First-principles data

Compound & Symmetry & Functional & Modulus of rigidity (G) [GPa] & Young's modulus E [GPa] \\
\hline
N3ReSr & C2/c & r2SCAN+rVV10 & 34 & 88 \\